With r²SCAN+rVV10 on r²SCAN geometries, we obtain for cleavage through a sheet of Pb on Al sites in the (111) plane of Al (Fm-3m) (3.63 Pb per nm² or 1 per 4 primitive cells of the plane, neutral cell, cut between atomic planes 2.30 Å apart) (remark: not checked against measurements) a W_sep(with Pb) − W_sep(pure) per Pb atom for rigid cleavage of -1.02 eV, a rigid-block cohesive strength estimated at the separation of maximum traction in r2SCAN of 8.86 GPa and a relative shift of the maximum traction from the pure-crystal value, estimated at the opening of maximum traction in r2SCAN of -36.7 %.